Compound & Space group & System & Functional & Result \\
\hline
IrBi₂ & P2₁/c, monoclinic & (001) facet, Bi-terminated, with Bi and Ir beneath & r²SCAN+rVV10 & vertical relaxation of surface bismuth (negative towards the centre of the slab) -0.18 Å \\
Ba$_{2}$ZnGe$_{2}$O$_{7}$ & No. 113 & (100) surface plane, terminated by O over Ba & r2SCAN & vertical relaxation of surface oxygen (negative towards the centre of the slab) -0.14 Å \\
BaSbF5 & Pbcm & (010) surface, ending in 2 F over Sb & r2SCAN & vertical relaxation of surface fluorine (negative towards the centre of the slab) -0.16 Å \\
KY2CuS4 & Cmcm & (001) surface, ending in half a plane of KCuS over S & r2SCAN & vertical relaxation of surface copper (negative towards the centre of the slab) -0.24 Å; vertical relaxation of surface sulfur (negative towards the centre of the slab) 0.06 Å; vertical relaxation of surface potassium (negative towards the centre of the slab) -0.32 Å \\
Ag$_{3}$PO$_{4}$ & No. 15 & (10-1) surface plane, terminated by a half layer of Ag over O & r2SCAN & vertical relaxation of surface silver (negative towards the centre of the slab) -0.54 Å \\
Mn3Al2Si3 & P-1 & (10-1) surface, ending in MnAl over Si & r2SCAN & vertical relaxation of surface aluminum (negative towards the centre of the slab) 0.04 Å; vertical relaxation of surface manganese (negative towards the centre of the slab) -0.23 Å \\
Y$_{6}$PtSe$_{2}$S$_{3}$ & No. 12 & (001) surface plane, terminated by a half layer of S over Y and Se & r2SCAN & vertical relaxation of surface sulfur (negative towards the centre of the slab) -0.11 Å \\
Sr$_{2}$In$_{3}$Bi$_{3}$ & No. 47 & (112) surface plane, terminated by In over Sr$_{2}$InBi$_{3}$ & r²SCAN+rVV10 & vertical relaxation of surface indium (negative towards the centre of the slab) -0.18 Å \\
LaRhAsN & No. 129 & (100) surface plane, terminated by LaRhAsN over LaRhAsN & r2SCAN & vertical relaxation of surface lanthanum (negative towards the centre of the slab) -0.26 Å; vertical relaxation of surface rhodium (negative towards the centre of the slab) -0.08 Å; vertical relaxation of surface arsenic (negative towards the centre of the slab) 0.17 Å; vertical relaxation of surface nitrogen (negative towards the centre of the slab) -0.36 Å \\
Ag$_{6}$CoF$_{12}$ & No. 148 & (0001) surface plane, terminated by 3 F over 3 F and 3 Ag & r2SCAN & vertical relaxation of surface fluorine (negative towards the centre of the slab) -0.11 Å \\
UPd₂Ge₂ & I4/mmm, tetragonal & (103) facet, Pd-terminated, with Ge beneath & r2SCAN & vertical relaxation of surface palladium (negative towards the centre of the slab) -0.49 Å \\
Li$_{4}$Ce$_{3}$Ge$_{4}$ & No. 71 & (011) surface plane, terminated by LiCe over Ge & r2SCAN & vertical relaxation of surface lithium (negative towards the centre of the slab) 0.10 Å; vertical relaxation of surface cerium (negative towards the centre of the slab) -0.18 Å \\